Calculated properties

Li2Ga2GeS6 [Fdd2] by r²SCAN shifted to the HSE06 gap -> refractive index at 589 nm (along a) 2.29, refractive index at 589 nm (along b) 2.26, refractive index at 589 nm (along c) 2.27
Ag7In2Ga2 [C2/m] by DFT (r2SCAN) -> states at the Fermi level 0.26 per eV per atom
NaMg3Al6Si6O18(BO3)3(OH)4 [R3m] by DFT (r2SCAN) -> hole mass (in the ab plane) 3.3 m_e, hole mass (along c) 23 m_e
Hf2PdAl [P4/nmm] by DFT (r2SCAN) -> unscreened plasma energy of free electrons 3.20 eV, least unscreened plasma energy over polarisations 2.33 eV, lowest plasmon 15.64 eV, plasmonic quality −ε1/ε2 at 633 nm 0.13, sunlight absorbed by an opaque piece 43 %, daylight through a 10 nm film 27 %
FePd6Cu2 [Fmmm] by DFT (r2SCAN) -> elastic constant (C44) 96.4 GPa, elastic constant (C55) 72.6 GPa, elastic constant (C66) 93.8 GPa
HfCoPt2 [P4/mmm] by DFT (r2SCAN) -> sizes of spin moments (with spin-orbit coupling, Co) 1.59 μB
NiFeS4 [P21/c] by r²SCAN shifted to the HSE06 gap -> calculated onset above band gap 0.19 eV, onset of direct absorption at 10 per μm 2.57 eV, direct absorption at 589 nm 0.00 per μm, efficiency of an ideal solar cell 0.5 μm thick by direct absorption 16.5 %
TlNpVO6 [C2] by r²SCAN+U -> other spins edge below the valence band top 0.05 eV, other spins edge above the conduction band bottom 0.46 eV
KRhGeO4 [Imma] by DFT (r2SCAN) -> energy of formation -1.4 eV per atom
Y4Mg3Ni2 [P2/m] by DFT (r2SCAN) -> shear modulus 24.6 GPa, Young's modulus 63.3 GPa, Poisson ratio 0.29, density 4.19 g/cm³, hydrostatic bulk modulus 49.3 GPa, universal anisotropy index 0.56
HfTi2 [P6/mmm] by DFT (r2SCAN) -> states at the Fermi level per eV per atom of its element (Hf 5d) 0.34, states at the Fermi level per eV per atom of its element (Ti 3d) 0.56
Fr2NiSe2 [Immm] by hybrid DFT (HSE06) -> calculated least direct gap 2.46 eV, calculated band gap with spin-orbit coupling 1.97 eV, calculated least direct gap with spin-orbit coupling 2.41 eV
Ta3InB2 [P6_3/mmc] by DFT (r2SCAN) -> states at the Fermi level per eV per atom of its element (Ta 5d) 0.55, states at the Fermi level per eV per atom of its element (In 5s) 0.013, states at the Fermi level per eV per atom of its element (In 5p) 0.074, states at the Fermi level per eV per atom of its element (B 2p) 0.041
HfTiS6 [Pm] by hybrid DFT (HSE06) -> calculated least direct gap 1.50 eV, calculated band gap with spin-orbit coupling 1.46 eV, calculated least direct gap with spin-orbit coupling 1.49 eV
C14H16N2OPd [P-1] by r²SCAN+rVV10 -> mean Bader basin volume (N) 11.7 Å³, mean Bader basin volume (H) 6.5 Å³, mean Bader basin volume (Pd) 19.8 Å³, mean Bader basin volume (C) 9.8 Å³, mean Bader basin volume (O) 17.1 Å³
Zr2V4Ga3N3 [C2/c] by DFT (r2SCAN) -> mean Bader charge (Zr) 1.63 e, mean Bader charge (V) 1.15 e, mean Bader charge (Ga) -0.83 e, mean Bader charge (N) -1.79 e
Nb4Zn [Fmmm] by DFT (r2SCAN) -> states at the Fermi level 0.82 per eV per atom
telluronevskite (Bi3TeSe2) [P-3m1] by r²SCAN+rVV10 -> mean Bader charge (Bi) 0.68 e, mean Bader charge (Te) -0.44 e, mean Bader charge (Se) -0.80 e
LaTiOSe2 [C2/m] by r²SCAN shifted to the HSE06 gap -> refractive index at 589 nm (at 20° from c) 2.67, refractive index at 589 nm (at 26° from a) 3.06, refractive index at 589 nm (at 27° from b) 3.32
SrPtO3 [Pnma] by DFT (r2SCAN) -> nearest neighbours (Pt–O) 2.04 Å, nearest neighbours (Sr–O) 2.40 Å
barysilite (Pb8MnSi6O21) by r²SCAN+U -> nearest neighbours (Si–O) 1.62 Å, nearest neighbours (Pb–O) 2.19 Å, nearest neighbours (Mn–O) 2.22 Å
Ac2CuMnO6 [C2/m] by r²SCAN+U -> log moment slope with log volume 0.33, hydrostatic bulk modulus 168 GPa
CaNi2In [Pmma] by DFT (r2SCAN) -> plasma frequency 4.18 eV, rms Fermi velocity 4.18 ×10⁵ m/s, resistivity times mean free path 12.8 ×10⁻¹⁶ Ω m², lowest plasma frequency 3.75 eV, highest plasma frequency 4.70 eV, resistivity times mean free path along best axis 10.4 ×10⁻¹⁶ Ω m²
Sc3Mg2Ir [Cmmm] by DFT (r2SCAN) -> width of hyperbolic range 0.00 eV, mean interband ε2 from 800 to 2500 nm 35